{"formula": "a free-standing (211) film of 5 cation layers cut from antipolar orthorhombic (Pbca) HfO2", "case": "indexed on a 10.0 × 5.2 × 5.0 Å cell, bare", "xc": "r2SCAN+rVV10", "remark": "not checked against measurements", "diagonal component of the surface stress tensor along the 7.25 Å cell edge (tension positive) [N/m]": 3.97, "tension-positive surface stress at right angles to the cell's 7.25 Å side [N/m]": 4.03, "absolute shear surface stress along the 7.25 Å lattice vector [N/m]": 0.14}